harmonic transition-state theory on RPBE//rev-vdW-DF2 predicts that the reaction Pt(CH3)2(CO)2* → Pt(CH3)2(CO)* + CO* on Si-terminated PtSi(011) (axes b < a < c) precovered with 3.8 CH3 per nm² (1.58 nm² cell) (remark: may be too fast, as any rise to the separated fragments isn't counted) has a common logarithm of the reaction probability per surface collision from the gas phase at 300 °C, layer blocking not included of -7.3.

harmonic transition-state theory on rev-vdW-DF2 predicts that splitting of RhCl(CO)2* into RhCl(CO)* and CO* on the (211) face of rhodium with preadsorbed boron at 10.3 × 10¹⁴ cm⁻² (1.07 nm² cell) (remark: this method missed its lab check on clean surfaces' barriers; may be too fast, as any rise to the separated fragments isn't counted) has a log10 of the reactive uptake coefficient per gas-surface collision at T = 300 °C of 0.0.

harmonic transition-state theory on RPBE//rev-vdW-DF2 gives splitting of Al(CH3)3* into Al(CH3)2* and CH3* on the (0001) face of ruthenium with preadsorbed oxygen at 9.8 × 10¹⁴ cm⁻² (1.02 nm² cell) (remark: any barrier to entering the layer is left out; no saddle, as the path falls straight to the products; may be too fast, as any rise to the separated fragments isn't counted) a common logarithm of the reaction probability per surface collision from the gas phase at 300 °C, layer blocking not included of -9.8.

harmonic transition-state theory on RPBE//rev-vdW-DF2 gives SiH3CH3(ads) → CH3(ads) + SiH3(ads) on NbSi2(10-12) (Si termination, Cl precoverage 9.1 nm⁻²) (1.53 nm² cell) (remark: the layer has a lower arrangement that the search missed; the surface itself rearranges; the layer rearranges into a lower form than its reference; the search may have missed a lower arrangement of the layer; may include a further rebuilding of the surface; only an estimate, as no saddle converged) a common logarithm of the reaction probability per surface collision from the gas phase at 300 °C, layer blocking not included of -25.2.

harmonic transition-state theory on RPBE//rev-vdW-DF2 predicts that the reaction Co(iPr-amd)2* → Co(CH3CH(CH3)NC(CH2)NCH(CH3)CH3)(iPr-amd)* + H* on Si-terminated CoSi2(111) precovered with 4.0 CH3 per nm² (1.49 nm² cell, iPr-amd: N,N'-diisopropylacetamidinate) (remark: may be too fast, as any rise to the separated fragments isn't counted; may be bound too weakly, as this method favours another spin) has a common logarithm of the reaction probability per surface collision from the gas phase at 300 °C, layer blocking not included of -31.2.

harmonic transition-state theory on rev-vdW-DF2 gives the reaction SiCl4* → SiCl3* + Cl* on Si-terminated NiSi2(111) precovered with 8.7 Cl per nm² (1.15 nm² cell) (remark: this method missed its lab check on clean surfaces' barriers; the barrier may be too high, as the path starts above the reactants' lowest state; the surface itself rearranges; the layer rearranges into a higher form than its reference, and a lower one may exist; the barrier may be too low, as DFT didn't follow the whole path; may be too fast, as any rise to the separated fragments isn't counted) a common logarithm of the reaction probability per surface collision from the gas phase at 300 °C, layer blocking not included of -26.2.

harmonic transition-state theory on rev-vdW-DF2 predicts that the surface reaction MoO2Cl2_ads → MoO2Cl_ads + Cl_ads on Mo(110) with 14.3 × 10¹⁴ cm⁻² of preadsorbed Al (1.12 nm² cell) (remark: this method missed its lab check on clean surfaces' barriers; may be too fast, as any rise to the separated fragments isn't counted) has a log10 of the reactive uptake coefficient per gas-surface collision at T = 300 °C of 0.0.

harmonic transition-state theory on rev-vdW-DF2 gives SiHCl3* → SiCl3* + H* on F-precovered, Si-terminated tetragonal MoSi2(112) (16.9 F/nm²) (1.24 nm² cell) (remark: this method missed its lab check on clean surfaces' barriers; the layer has a lower arrangement that the search missed; the surface itself rearranges; the layer rearranges into a higher form than its reference, and a lower one may exist; may include a further rebuilding of the surface; further bonds break past the saddle) a common logarithm of the reaction probability per surface collision from the gas phase at 300 °C, layer blocking not included of -30.8.

harmonic transition-state theory on optB88-vdW//rev-vdW-DF2 predicts that the reaction Ir(C2H4)2(Cp)* → Ir(cyclo[CCHCHCHCH])(C2H4)2* + H* on Ir(211) precovered with 7.7 O per nm² (1.82 nm² cell) (remark: the same calculation in rev-vdW-DF2 missed its lab check on clean surfaces' barriers; any barrier to entering the layer is left out; may be too fast, as any rise to the separated fragments isn't counted) has a common logarithm of the reaction probability per surface collision from the gas phase at 300 °C, layer blocking not included of 0.0.

harmonic transition-state theory on optB88-vdW//rev-vdW-DF2 gives the reaction Si2H6* → SiH3SiH2* + H* on Si-terminated TaSi2(10-12) precovered with 9.2 Cl per nm² (1.53 nm² cell) (remark: the same calculation in rev-vdW-DF2 missed its lab check on clean surfaces' barriers; the layer has a lower arrangement that the search missed; the surface itself rearranges; counts from the reactant's rearranged layer; the top may be too high, as its layer is in a higher form than the reactant's; may include a further rebuilding of the surface; the layer is metastable; no saddle was found on the path) a common logarithm of the reaction probability per surface collision from the gas phase at 300 °C, layer blocking not included of -17.7.

harmonic transition-state theory on optB88-vdW//rev-vdW-DF2 gives the fragmentation of adsorbed SiH4 into adsorbed SiH3 and one hydrogen adatom on the Si-terminated (112) face of tetragonal WSi2 with silicon predeposited at an areal density of 14.5 atoms/nm² (1.24 nm² cell) (remark: the same calculation in rev-vdW-DF2 missed its lab check on clean surfaces' barriers; the surface itself rearranges; the layer rearranges into a lower form than its reference; the search may have missed a lower arrangement of the layer) a log10 of the reactive uptake coefficient per gas-surface collision at T = 300 °C of -1.7.

harmonic transition-state theory on RPBE//rev-vdW-DF2 predicts that the reaction Cu(hfac)(vtms)* → Cu(CF3C(O)CC(CF3)O)(vtms)* + H* on Al-terminated θ-CuAl2(001) precovered with 5.5 C2H5 per nm² (1.83 nm² cell, hfac: hexafluoroacetylacetonate, vtms: vinyltrimethylsilane, SiC5H12) (remark: the surface itself rearranges; the layer rearranges into a higher form than its reference, and a lower one may exist; any barrier to entering the layer is left out; may be too fast, as any rise to the separated fragments isn't counted) has a common logarithm of the reaction probability per surface collision from the gas phase at 300 °C, layer blocking not included of -64.5.

harmonic transition-state theory on rev-vdW-DF2 predicts that the elementary reaction Si2H6* → SiH3SiH2* + H* on the Si-terminated (111) surface of C54-phase TiSi2 at a preadsorbed I coverage of 5.9 nm⁻² (1.36 nm² cell) (remark: this method missed its lab check on clean surfaces' barriers; the layer has a lower arrangement that the search missed; the surface itself rearranges; the layer rearranges into a higher form than its reference, and a lower one may exist; any barrier to entering the layer is left out) has a common logarithm of the reaction probability per surface collision from the gas phase at 300 °C, layer blocking not included of -5.6.

harmonic transition-state theory on optB88-vdW//rev-vdW-DF2 predicts that IrCl(CO)3* → Ir(CO)3* + Cl* on Al/Ir-terminated IrAl(110) with 3.9 preadsorbed C2H5 per nm² (1.02 nm² cell) (remark: the same calculation in rev-vdW-DF2 missed its lab check on clean surfaces' barriers; the saddle has no imaginary mode on a rigid slab; any barrier to entering the layer is left out; may be too fast, as any rise to the separated fragments isn't counted) has a common logarithm of the reaction probability per surface collision from the gas phase at 300 °C, layer blocking not included of 0.0.

harmonic transition-state theory on optB88-vdW//rev-vdW-DF2 gives the reaction AlCl* → Al* + Cl* on Al/Rh-terminated RhAl(110) precovered with 8.9 O per nm² (1.01 nm² cell) (remark: the same calculation in rev-vdW-DF2 missed its lab check on clean surfaces' barriers; the saddle has no imaginary mode on a rigid slab; the surface itself rearranges; the layer rearranges into a higher form than its reference, and a lower one may exist; may include a further rebuilding of the surface; any barrier to entering the layer is left out) a common logarithm of the reaction probability per surface collision from the gas phase at 300 °C, layer blocking not included of 0.0.

harmonic transition-state theory on r2SCAN+rVV10//rev-vdW-DF2 predicts that the reaction Al(CH3)2Cl* → Al(CH3)2* + Cl* on Al/Ni-terminated NiAl(110) precovered with 2.4 dmap per nm² (1.64 nm² cell, dmap: 1-dimethylamino-2-propoxide) (remark: the same calculation in rev-vdW-DF2 missed its lab check on clean surfaces' barriers; the layer has a lower arrangement that the search missed; any barrier to entering the layer is left out; may be too fast, as any rise to the separated fragments isn't counted) has a common logarithm of the reaction probability per surface collision from the gas phase at 300 °C, layer blocking not included of -1.4.